Task: estimate the r2SCAN+D3(BJ) result for Sc$_{2}$Se$_{3}$ in No. 164.
Answer: average electron effective mass 0.59 mₑ

Task: estimate the DFT-PBEsol result for MgTiIrIn in F-43m.
Answer: average electron effective mass 1.96 mₑ

Task: estimate the DFT (LDA) result for MgCuInS$_{3}$ in No. 8.
Answer: average electron effective mass 0.10 mₑ

Q: What does SCAN give for YLuTa$_{2}$O$_{8}$ in No. 5 (remark: doubtful)?
A: The average electron effective mass is 1.40 mₑ.

Task: estimate the DFT-PBEsol result for RbSnInF6 in P1.
Answer: average electron effective mass 1.07 mₑ

Task: estimate the DFT (r2SCAN) result for LaGaOSe2 in Pbcm.
Answer: average electron effective mass 0.77 mₑ

Q: What does DFT-PBEsol give for Al4AsP3 in P3m1?
A: The average electron effective mass is 0.33 mₑ.

Q: What does DFT (LDA) give for KHfF5 in Immm (remark: doubtful)?
A: The average electron effective mass is 2.23 mₑ.

Q: What does DFT-PBEsol give for ordered Sc$_{0.875}$In$_{0.125}$N in No. 65?
A: The average electron effective mass is 0.24 mₑ.

Task: estimate the DFT (r2SCAN) result for MgPb2Se3 in P-3m1 (-2.4% biaxial strain in the (0001) plane).
Answer: average electron effective mass 0.25 mₑ

Q: What does DFT (r2SCAN) give for HgAlSF in P3m1?
A: The average electron effective mass is 0.43 mₑ.

Task: estimate the DFT (r2SCAN) result for Cd$_{5}$S$_{2}$SeTe$_{2}$ in No. 119.
Answer: average electron effective mass 0.11 mₑ

Task: estimate the DFT (LDA) result for K$_{2}$CsSbO$_{4}$ in No. 82.
Answer: average electron effective mass 0.45 mₑ

Task: estimate the DFT-PBEsol result for Zn2SnSe3S in Cm.
Answer: average electron effective mass 0.14 mₑ

Task: estimate the rMS-RPBEl result for TiSiC$_{2}$ in No. 186.
Answer: average electron effective mass 0.40 mₑ

Task: estimate the DFT (r2SCAN) result for Li2TiO3 in Cmmm.
Answer: average electron effective mass 0.94 mₑ

Q: What does DFT-PBEsol give for AlCrH₆ in #148?
A: The average electron effective mass is 0.91 mₑ.

Task: estimate the r2SCAN+rVV10 result for Cu$_{2}$Ga$_{2}$S$_{3}$Se in No. 8.
Answer: average electron effective mass 0.10 mₑ

Task: estimate the DFT (r2SCAN) result for AlNbO$_{4}$ in No. 216.
Answer: average electron effective mass 2.38 mₑ

Task: estimate the DFT (r2SCAN) result for LaAlTa2O8 in P2/m (remark: doubtful).
Answer: average electron effective mass 1.03 mₑ

Task: estimate the MGGAC result for CsIrSe$_{2}$ in No. 160.
Answer: average electron effective mass 0.45 mₑ

Task: estimate the DFT (LDA) result for PbCd$_{4}$Te$_{2}$Se$_{3}$ in No. 8.
Answer: average electron effective mass 0.36 mₑ

Task: estimate the HSE06+D3(BJ) result for Zr$_{2}$Sn$_{3}$S$_{10}$ in No. 164.
Answer: average electron effective mass 0.57 mₑ

Task: estimate the DFT (r2SCAN) result for SrSn$_{4}$Se$_{3}$S$_{2}$ in No. 71 (remark: doubtful).
Answer: average electron effective mass 0.18 mₑ